First-principles data

[PBE] VSiCSn [P3m1]: density = 4.850 g/cm³, mean distance to the nearest neighbour = 2.084 Å, lattice constant a = 3.379 Å, lattice constant c = 7.262 Å, mean distance from the V site to its 4 nearest neighbours = 2.626 Å
[PBEsol] double perovskite Rb2AgSbCl6: density = 3.514 g/cm³, mean distance to the nearest neighbour = 2.842 Å, lattice constant a = 10.51 Å, mean distance from the Rb site to its 12 nearest neighbours = 3.714 Å